Calculated properties

| Crystal | Symmetry | Case | Functional | Remark | Result |
|---|---|---|---|---|---|
| Si(100)-(2×1)-H phase with all dimers doubly occupied as H–Si–Si–H | - | band of the rock of CH3 bonded to N (mixed with the antisymmetric deformation of CH3 bonded to N; the highest in wavenumber of 3 such; one mode per cell) at the reacting site after the step Si-H* + Mo(NtBu)2(NMe2)2 → Si-Mo(NtBu)2(NMe2)* + HNMe2, 1.2 nm² cell | DFT (PBEsol) | not checked against measurements; the product may have lower forms; rough, from few k-points | integrated IR absorption intensity per cell, summed over both in-plane polarisations 21 km/mol |
| hexagonal zirconium (Zr) | P63/mmc | Ga at a substitutional site (Ga_Zr) | RPBE on r2SCAN geometries | not checked against measurements | heat of solution of Ga from bulk gallium -0.80 eV |
| zinc-blende aluminium arsenide | F-43m | O–O complex (O_As–O_As), charge +2, C2v symmetry, local vibrational mode: the 3rd highest of 10 found about its light atoms, shared by the defect's O and O | HSE06 at r2SCAN's lattice | further local modes may be missing | harmonic vibrational frequency (64-site supercell, single k-point) 476 cm^-1 |
| hexagonal niobium disilicide (NbSi2) | P6222 | vacancy-mediated migration of Cr, on Nb's site, paired with a vacancy of Nb | PBEsol on r2SCAN geometries | the same calculation in r2SCAN missed its lab check; an upper bound | diffusion activation energy at constant vacancy concentration 4.73 eV |
| N-decorated V_O near the interface between amorphous Al2O3 and the (-201) face of β-Ga2O3 | - | 1.1 Å into the amorphous Al2O3 from interface 1 | HISS | one site in one model; the same calculation in HSE06 missed its lab check | ε(+3/+2) − E_VBM(β-Ga2O3) 1.12 eV; ε(+2/0) − E_VBM(β-Ga2O3) 2.65 eV; ε(0/-1) − E_VBM(β-Ga2O3) 3.84 eV |
| a-In-Zn-O (cation ratio In:Zn = 1:2) | - | O atom (bonded to 1 In and 2 Zn; 2.96 Å from the defect) at an O vacancy holding one H (charge +1; as H on metal; the missing O was bonded to 2 In and 2 Zn; nearest metals Zn at 1.9 Å, In at 2.3 Å, Zn at 2.6 Å, In at 2.7 Å and Zn at 3.1 Å) | LAK on r2SCAN geometries | such values missed their lab check; a learned potential made the glass | NQCC C_Q for ¹⁷O 3.13 MHz |
| Mo at the Σ3 (112)[1-10] symmetric tilt grain boundary in fcc Cu | - | substituting for Cu, 1.6 solute atoms per nm² | LDA + Landauer transport | the same calculation in r2SCAN missed its lab check on pure metals' clean boundaries; what a magnetic solute adds depends strongly on the functional; the functionals differ on the solute's moment; may not be converged; its magnetic state is unsure | spin-up specific resistance 1.31 fΩ m²; spin-down areal resistance 1.31 fΩ m² |
| alpha-quartz SiO2 | P3221 | As on Si's site next to a vacancy of Si, in its lowest form at each charge | hybrid DFT (HSE06) | the supercell may bias an open shell's anisotropy; depends on the cell's size; not checked against measurements | lowest principal value of the force dipole tensor at defect charge q = 0 (positive when it dilates the crystal) -24.9 eV; second-largest principal component of the elastic dipole tensor for charge state 0 (positive if the defect expands the lattice) 2.8 eV; P_1 in the 0 charge state (elastic dipole principal values ordered P_1 ≥ P_2 ≥ P_3, positive for dilatation of the crystal) 9.4 eV |
| a-Ga-Zn-O (cation ratio Ga:Zn = 5:1) | - | O atom (bonded to 3 Ga; 2.68 Å from the defect) at interstitial H (charge +1; as a hydroxyl; nearest metals Ga at 2.3 Å, Zn at 2.3 Å, Ga at 2.6 Å, Ga at 2.7 Å and Ga at 2.8 Å) | DFT (r2SCAN) | not checked against measurements; a learned potential made the glass; includes a lasting rearrangement of the glass; without the cell's charged background, about 0.2 eV higher per unit of positive charge; with the core hole its sign may differ | initial-state oxygen 1s core-electron binding energy minus its mean value in the film without defects -0.06 eV; change in the atom's initial-state O 1s binding energy on introducing the defect 0.02 eV |
| an SnS-type monolayer of SiGeSeTe (Si and Se above, Ge and Te below) | - | relaxed from a polar start | r2SCAN+rVV10 | not checked against measurements; another form is lower than the polar one | r(Ge–Se) at the 5-coordinate Ge site 2.51 angstrom; shortest Ge–Te bond length for 5-coordinate Ge 2.73 angstrom; longest Ge–Te bond length (5-fold coordinated Ge) 3.37 angstrom; shortest Si–Se bond length for 5-coordinate Si 2.53 angstrom; longest Si–Se bond length (5-fold coordinated Si) 3.62 angstrom; r(Si–Te) at the 5-coordinate Si site 2.67 angstrom |
| the reaction C2H2* → 2 CH* on Si-terminated HfSi(210) (axes b < c < a) | - | - | optB88-vdW//rev-vdW-DF2 | the same calculation in rev-vdW-DF2 missed its lab check | activation energy from the adsorbed reactant 1.24 eV; transition-state energy referenced to the vapour-phase reactant -1.05 eV |
| gaseous AlCl(OH)2 | - | name: chlorodihydroxoaluminium | G0W0@ωB97X-D3(BJ)//ωB97X-D3(BJ) | not checked against measurements | electron binding energy of occupied level 2, numbered downward from the highest with degenerate levels taken together 12.4 eV; electron binding energy of occupied level 3, numbered downward from the highest with degenerate levels taken together 13.1 eV; electron binding energy of occupied level 4, numbered downward from the highest with degenerate levels taken together 13.2 eV; electron binding energy of occupied level 5, numbered downward from the highest with degenerate levels taken together 14.4 eV; electron binding energy of occupied level 6, numbered downward from the highest with degenerate levels taken together 17.5 eV; electron binding energy of occupied level 7, numbered downward from the highest with degenerate levels taken together 18.2 eV |
| first transition state in the aqueous cleavage of the Si-O bond of Si(OH)3-OH by H3PO4 | - | 6 further explicit waters, etchant at 1 mol/L, associative path; at this point: Si-O forms | B3LYP-D4/C-PCM | - | Si(central)–O(leaving) bond length 1.669 angstrom; imaginary frequency magnitude 117 cm^-1; length of the forming Si–O bond 2.178 angstrom; ∠(forming bond, bond to LG) 80 ° |
| 4H-carborundum | P63mc | O–O complex (O_C–O_C), 4H polytype, charge -1, C1 symmetry | HSE06 at r2SCAN's lattice | - | shortest O–Si bond length at the defect 1.669 angstrom; mean bond length d_O–Si over 2 bonds of the defect O whose shortest bond to Si is the longer of the two 1.769 angstrom |
| reaction MoO2(acac)2* → MoO(acac)2* + O* on Mo(321) precovered with 5.4 CH3 per nm² | - | 1.67 nm² cell, acac: acetylacetonate | r2SCAN+rVV10//rev-vdW-DF2 | the same calculation in rev-vdW-DF2 missed its lab check on clean surfaces' barriers; the layer rearranges into a higher form than its reference, and a lower one may exist; the barrier may be far too high, as the path may not begin at the reactant's lowest pose; the search may have missed a lower arrangement of the layer | activation energy from the adsorbed reactant 1.69 eV |
| decomposition of surface-bound SiH2I2 to surface-bound SiHI2 and H on Si-terminated IrSi(011) (b < a < c) bearing an Ir precoverage of 19.1 per nm² | - | 1.57 nm² cell | RPBE//rev-vdW-DF2 | it may split as it lands; the saddle has no imaginary mode on a rigid slab; the surface itself rearranges | activation energy from the adsorbed reactant 0.26 eV |